Calculated properties

We ran r²SCAN+rVV10 on trigonal Cs$_{2}$ThCl$_{6}$ in P$\bar{3}$m1, No. 164 and found that its occupied Cl 3p band centre relative to the VBM is -0.95 eV.